Calculated properties

formula  case  method  proportion of the vibrational mode's kinetic energy localised on the phosphorus of the defect  mode KE fraction on one Ga (2.20 Å from defect P)  mode KE fraction on one Ga (2.21 Å from defect P)  angle of the mode eigenvector to the crystallographic c axis at the defect's phosphorus atom [deg]
wurtzite gallium(III) nitride  P(N)-S(N) complex, charge +1, C1 symmetry, local vibrational mode: the 2nd highest of 3, in a phonon gap  r2SCAN  0.74  0.13  0.08  42